Calculated properties

| compound | case | functional | remark | thermochemical threshold energy at 0 K [eV] |
|---|---|---|---|---|
| the gas-phase ion-pair formation e⁻ + Ru(CO)2(CNMe) → Ru(CO)(CNMe)⁻ + CO⁺ + e⁻ | CNMe: methyl isocyanide | ωB97M-V//ωB97X-D3(BJ) | not checked against measurements; unsure, as CCSD(T) disagrees | 15.23 |
| gas-phase electron-impact dissociative ionization PtF2 + e⁻ → F⁺ + PtF + 2e⁻ | - | CCSD(T)//ωB97X-D3(BJ) | not checked against measurements | 21.92 |